r2SCAN+rVV10 run on Na2LiInSb2 (Ibam), 121Sb Mössbauer spectrum finished: Sb isomer shift δ (vs. InSb) = 0.48 mm/s, Sb quadrupole interaction eQV_zz = 10.07 mm/s, EFG tensor eigenvalue Vzz for Sb = -23.0 ×10²¹ V/m², electric field gradient asymmetry η at the antimony nucleus = 0.13
DFT-r2SCAN run on ScY₃O₆ (Cmc2₁) finished: rigidity modulus = 63.9 GPa, E = 168 GPa, Poisson's ratio = 0.31, density = 5.02 g/cc, incompressibility K = 147 GPa, universal anisotropy factor AU = 1.1
DFT-r2SCAN run on Al₂ZnCu (R3̄m) finished: ρλ figure of merit along the worst transport axis = 13.9 ×10⁻¹⁶ Ω m²
DFT-r2SCAN run on In₂PdIrSr (P4/nmm) finished: iridium 5d occupation number per atom = 8.4, Ir 5d-band center vs. EF (occupied states) = -2.04 eV, palladium 4d occupation number per atom = 9.4, Pd 4d-band center vs. EF (occupied states) = -2.99 eV, indium 5s occupation number per atom = 1.3, In 5s-band center vs. EF (occupied states) = -5.88 eV
r2SCAN+rVV10 run on In₂PbTl₂Cl₆ (C2/m) finished: ΔE(VB1–VB2) = 0.71 eV
r2SCAN shifted to the HSE06 gap run on La2SiO5 (P21/c) finished: zero-frequency electronic refractive index = 1.85, optical permittivity ε_opt = 3.43, real refractive index (589 nm) = 1.88, optical anisotropy Δn in the long-wavelength limit = 0.028, birefringence at 589 nm = 0.030, Abbe value = 50 [observed: refractive index 1.875 (at 589 nm, greatest principal value)]
r2SCAN+rVV10 run on C₁₂H₃₂CaO₁₉ (C2) finished: electron DOS effective mass = 6.3 m0, effective DOS Nc (T = 300 K) = 4e+20 cm⁻³, energy separation to the next conduction band = 0.09 eV, effective mass (holes) = 13 m0, density-of-states mass md* for holes = 15 m0, VB effective density of states at 300 K = 1.5e+21 cm⁻³
DFT-r2SCAN run on Mg3Rh4Sn (P4/mmm) finished: C11 = 265 GPa, C12 = 76.4 GPa, C13 = 98.3 GPa, C33 = 236 GPa, C44 = 90.8 GPa, C66 = 68.4 GPa
r2SCAN+SOC run on C15H13ClN4O4 (P-1) finished: valence-band spin-splitting energy = 0.00 meV, linear-in-k valence-band spin-splitting parameter = 0.00 eV Å, conduction band spin-splitting energy = 0.00 meV, spin-splitting strength α in the conduction band = 0.00 eV Å
DFT-r2SCAN run on ordered RuAs₁.₅P₀.₅ (Pm) finished: E_above_hull = 12 meV/atom, atomisation energy per atom = 4.60 eV per atom, density = 7.78 g/cc
DFT-r2SCAN run on KGeBS₄ (P2₁) finished: mean Bader atomic volume of potassium = 22.7 Å³, mean Bader atomic volume of germanium = 12.8 Å³, mean Bader atomic volume of boron = 3.9 Å³, mean Bader atomic volume of sulfur = 31.5 Å³
r2SCAN+rVV10 run on LiTl2SrBr5 (Cmc21) finished: electron DOS effective mass = 0.48 m0, effective DOS Nc (T = 300 K) = 8.2e+18 cm⁻³, energy separation to the next conduction band = 0.45 eV, effective mass (holes) = 0.86 m0, density-of-states mass md* for holes = 1.6 m0, VB effective density of states at 300 K = 5.1e+19 cm⁻³
DFT-r2SCAN run on omega-hafnium metal finished: imaginary part of the interband dielectric function at 0.5 eV = 83, imaginary part of the interband dielectric function at 0.75 eV = 52, imaginary part of the interband dielectric function at 1 eV = 33, imaginary part of the interband dielectric function at 1.25 eV = 25, imaginary part of the interband dielectric function at 1.5 eV = 21, imaginary part of the interband dielectric function at 2 eV = 19
r2SCAN+rVV10 run on ZrCuCsSe₃ (Cmcm) finished: electron DOS effective mass = 1.9 m0, effective DOS Nc (T = 300 K) = 6.7e+19 cm⁻³, energy separation to the next conduction band = 0.00 eV, effective mass (holes) = 0.47 m0, density-of-states mass md* for holes = 0.86 m0, VB effective density of states at 300 K = 2e+19 cm⁻³
r2SCAN shifted to the HSE06 gap run on BeK₂O₂ (P2₁/c) finished: zero-frequency electronic refractive index = 1.60, optical permittivity ε_opt = 2.56, real refractive index (589 nm) = 1.62, optical anisotropy Δn in the long-wavelength limit = 0.013, birefringence at 589 nm = 0.015, Abbe value = 46
DFT-r2SCAN run on Al₅ZrSc₄ (P4/mmm) finished: ε1 at 633 nm = -0.82, absorptive part ε2 of the complex permittivity for 633 nm light = 31
DFT-r2SCAN run on Tl2CrO4 (Pnma) finished: computed smallest direct gap including spin–orbit coupling (SOC) = 2.68 eV
DFT-r2SCAN run on SnAuSm (P6₃mc) finished: density of states at the Fermi energy = 0.14 per eV per atom
DFT-HSE06 run on ordered Sr₀.₅Ca₀.₅Se (P4/nmm) finished: computed direct band gap = 2.99 eV, computed band gap with SOC = 2.85 eV, computed smallest direct gap including spin–orbit coupling (SOC) = 2.85 eV
DFT-r2SCAN run on Ru₃Mo (P6̄m2) finished: volume per atom = 14.0 Å^3/atom
r2SCAN+rVV10 run on WTe2 (C2/m) finished: Bader partial charge averaged over W sites = 0.68 e, Bader partial charge averaged over Te sites = -0.34 e
DFT-r2SCAN run on MgPt3Zn2 (P4/mmm) finished: rigidity modulus = 71.1 GPa, E = 188 GPa, Poisson's ratio = 0.32, density = 14.1 g/cc, incompressibility K = 174 GPa, universal anisotropy factor AU = 0.75
DFT-r2SCAN run on Sc5NiCu4 (P4/mmm) finished: mean Bader atomic volume of scandium = 11.4 Å³, mean Bader atomic volume of nickel = 21.4 Å³, mean Bader atomic volume of copper = 22.0 Å³
DFT-r2SCAN run on IrCo₃ (I4/mmm) finished: Pugh's ductility index (B/G) = 2.14, P-wave velocity VP = 5.42 km/s, sound velocity vT (shear mode) = 2.91 km/s, Debye velocity = 3.25 km/s, T_Debye = 422 K, minimal lattice thermal conductivity (k_min) = 1.2 W m⁻¹ K⁻¹